Computed values

crystal	space group	system	experiment	theory	remark	result
L11 AgSbTe$_{2}$	-	-	AgSbTe2 (Fm-3m): density 7.12 g/cm³ (X-ray density)	r²SCAN+rVV10	-	ρ 7.24 g/cm³; E$_{compound}$ − E$_{competing}$ phases 11 meV/atom; cohesive energy 2.84 eV per atom; density of states at the Fermi level 0.25 per eV per atom
L12 Ni$_{3}$Pt	Pm$\bar{3}$m	-	-	r²SCAN, with independent particles	-	thin-film extinction coefficient (k) at λ = 365 nm 3.05; optical constant n of the film at a wavelength of 365 nm 1.41
La$_{2}$Ge$_{2}$Se(01$\bar{1}$8)	R$\bar{3}$m	-	-	r²SCAN+D4	-	E$_{surf}$ 0.85 J m⁻²
LaAsTe(210)	Pnma	-	-	r²SCAN+rVV10	-	E$_{surf}$ 0.84 J m⁻²
Li$_{2}$NiTi$_{4}$O$_{4}$(PO$_{4}$)$_{4}$	P$\bar{1}$	-	-	r²SCAN+U	-	highest Γ-point phonon frequency without LO–TO splitting 1139 cm⁻¹
BaCaCrF7	P21/c	-	-	Boltzmann equation in the hybrid HSE06	without scattering by spins	κ$_{ph}$ anisotropy ratio (max/min, 300 K, HSE06-BTE) 1.26; lattice thermal conductivity along the least conductive direction at 300 K (BTE, HSE06) 0.86 W m⁻¹ K⁻¹; average lattice thermal conductivity at 300 K (HSE06) 0.97 W m⁻¹ K⁻¹
BeGeN2	Pna21	(110) surface	-	r²SCAN	-	E$_{surf}$ 2.10 J m⁻²
ZnBeTe2	I-42d	-	-	r²SCAN	-	ε$_{∞}$ (r2SCAN) 7.38